zirconium nickel arsenide ZrNi₃As₂ (C2/m, #12), (113̄)-oriented surface, spin polarisation off
functional: r²SCAN+rVV10
surface formation energy: 1.4 J/m^2

Sc4AsS2 (Cmcm), (012) surface
functional: r²SCAN+rVV10
surface formation energy: 1.2 J/m^2

Dy5Zn3 (P4/mmm), (103) surface
functional: r2SCAN meta-GGA
surface formation energy: 1.1 J/m^2

CuY₃SiS₇ (101̄0) surface (P6₃, #173)
functional: r2SCAN meta-GGA
surface formation energy: 0.7 J/m^2

In₇Ag₁₆YB₈S₃₂ (100) surface (I4̄, #82)
functional: r2SCAN meta-GGA
remark: perhaps lowered by a distortion
surface formation energy: 0.6 J/m^2

CuGa3(NO2)4(NO3)16 (C2), (11-1) surface
functional: r²SCAN+rVV10
remark: may be polar
surface formation energy: 0.2 J/m^2

CaCu9Si2 (I41/amd), (411) surface
functional: r2SCAN meta-GGA
surface formation energy: 1.5 J/m^2

MgSi₂B₂O₈ (101̄) surface (P1̄, #2)
functional: r²SCAN+rVV10
surface formation energy: 0.5 J/m^2

intermetallic CaYIr₄ (311) surface (F4̄3m, #216)
functional: r²SCAN+rVV10
surface formation energy: 2.2 J/m^2

Tb4GeSi3 (Pmm2), (110) surface
functional: r2SCAN meta-GGA
surface formation energy: 1.2 J/m^2

AgCdGaTe3 (C2221), (110) surface
functional: r²SCAN+rVV10
surface formation energy: 0.4 J/m^2

Ni5SiB (P4/mmm), (111) surface
functional: r2SCAN meta-GGA
surface formation energy: 2.4 J/m^2